At the SCAN level, PtSe (space group P4₂/m) (remark: doubtful: it includes the strain energy of another functional's geometry) shows a formation energy of -0.4 eV per atom.
At the PET-OMat-S (machine-learned potential) level, Rh incorporated on the Al sublattice in tetragonal AlPt₃ (space group P4/mbm) (1 in 8) shows a substitution energy of 3.4 eV.